DFT results

[DFT-r2SCAN] CaMg2Rh (Pnma): mean Bader basin volume (Ca) = 15.5 Å³, mean Bader basin volume (Mg) = 10.2 Å³, mean Bader basin volume (Rh) = 51.4 Å³
[DFT-r2SCAN] Pt7ZnBi2P2 (I4/mmm, no. 139): mean Bader basin volume (Pt) = 19.6 Å³, mean Bader basin volume (Zn) = 10.2 Å³, mean Bader basin volume (Bi) = 23.6 Å³, mean Bader basin volume (P) = 14.8 Å³
[DFT-r2SCAN] Y4NiIn (F-43m): mean Bader basin volume (Y) = 21.4 Å³, mean Bader basin volume (Ni) = 32.1 Å³, mean Bader basin volume (In) = 37.0 Å³
[r²SCAN+rVV10] CsPrHgSe3 (Cmcm, no. 63): mean Bader basin volume (Cs) = 37.9 Å³, mean Bader basin volume (Pr) = 20.4 Å³, mean Bader basin volume (Hg) = 24.8 Å³, mean Bader basin volume (Se) = 37.3 Å³